Computed values

[PBEsol] AgAlSiO₄ (space group I4̄): shear modulus (Hill average) = 32.02 GPa, Young's modulus (Hill average) = 85.50 GPa, elastic constant C11 = 128.4 GPa, elastic constant C12 = 53.82 GPa, elastic constant C13 = 74.42 GPa
[PET-OMat-S (machine-learned potential)] VWIr10 (space group Imm2): shear modulus (Hill average) = 170.1 GPa, Young's modulus (Hill average) = 437.2 GPa, Poisson's ratio (Hill average) = 0.285, longitudinal speed of sound in a polycrystal = 5.239 km/s, transverse speed of sound in a polycrystal = 2.871 km/s, elastic Debye temperature = 391.1 K
[PET-OMat-S (machine-learned potential)] In6N2P3As (space group Cm): shear modulus (Hill average) = 31.21 GPa, Young's modulus (Hill average) = 81.23 GPa, Poisson's ratio (Hill average) = 0.301, Vickers hardness (empirical estimate) = 4.712 GPa, longitudinal speed of sound in a polycrystal = 4.540 km/s, transverse speed of sound in a polycrystal = 2.420 km/s
[MACE-MPA-0 (machine-learned potential)] La₂AsTe (space group P6₃/mmc): shear modulus (Hill average) = 30.31 GPa, Young's modulus (Hill average) = 76.76 GPa, elastic constant C11 = 85.51 GPa, elastic constant C12 = 34.67 GPa, elastic constant C13 = 40.76 GPa, elastic constant C33 = 90.13 GPa
[PET-OMat-S (machine-learned potential)] Mn₅Ga₂Ge (space group I4̄m2) (remark: not the ground state): shear modulus (Hill average) = 81.09 GPa, Young's modulus (Hill average) = 204.3 GPa, highest zone-centre vibration of the computed cell = 288.0 cm⁻¹, Poisson's ratio (Hill average) = 0.260, longitudinal speed of sound in a polycrystal = 5.593 km/s, transverse speed of sound in a polycrystal = 3.186 km/s
[PET-OMat-S (machine-learned potential)] LiMnZrS₄ (space group Imma) (remark: doubtful: it relaxed to a cell whose proportions differ from the given one's by over 8%): shear modulus (Hill average) = 20.40 GPa, Young's modulus (Hill average) = 53.82 GPa, Poisson's ratio (Hill average) = 0.319, longitudinal speed of sound in a polycrystal = 4.851 km/s, transverse speed of sound in a polycrystal = 2.501 km/s, elastic Debye temperature = 304.8 K
[PBEsol] LiLa₂NbO₆ (space group P2₁/c): shear modulus (Hill average) = 55.17 GPa, Young's modulus (Hill average) = 140.4 GPa, Poisson's ratio (Hill average) = 0.273, longitudinal speed of sound in a polycrystal = 5.332 km/s, transverse speed of sound in a polycrystal = 2.980 km/s
[PET-OMat-S (machine-learned potential)] BAl₃SbAs₃ (space group P3m1): shear modulus (Hill average) = 32.91 GPa, Young's modulus (Hill average) = 84.80 GPa, elastic constant C11 = 101.6 GPa, elastic constant C12 = 45.31 GPa, elastic constant C13 = 39.77 GPa, elastic constant C33 = 156.4 GPa
[PET-OMat-S (machine-learned potential)] IrTi₄Al₅ (space group P4/mmm): shear modulus (Hill average) = 69.95 GPa, Young's modulus (Hill average) = 176.0 GPa, elastic constant C11 = 218.7 GPa, elastic constant C12 = 57.23 GPa, elastic constant C13 = 97.25 GPa, elastic constant C33 = 153.5 GPa
[PET-MAD-S 1.6 (machine-learned potential)] ScTiRuIn (space group P4mm): shear modulus (Hill average) = 48.40 GPa, Young's modulus (Hill average) = 122.8 GPa, elastic constant C11 = 205.0 GPa, elastic constant C12 = 27.91 GPa, elastic constant C13 = 68.26 GPa, elastic constant C33 = 93.40 GPa
[PET-OMat-S (machine-learned potential)] ordered Ta₁.₅Nb₁.₅W₂Mo₂ (space group Amm2), ordered, space group Amm2, 67% unlike pairs: shear modulus (Hill average) = 77.03 GPa, Young's modulus (Hill average) = 207.9 GPa, energy relative to the Cmmm order = -0.246 meV/atom, Poisson's ratio (Hill average) = 0.349, longitudinal speed of sound in a polycrystal = 4.939 km/s, transverse speed of sound in a polycrystal = 2.376 km/s
[PET-OMat-S (machine-learned potential)] Sr₂Fe₂BiPN (space group Cm): shear modulus (Hill average) = 23.50 GPa, Young's modulus (Hill average) = 58.77 GPa, Poisson's ratio (Hill average) = 0.251, longitudinal speed of sound in a polycrystal = 3.372 km/s, transverse speed of sound in a polycrystal = 1.945 km/s, elastic Debye temperature = 234.3 K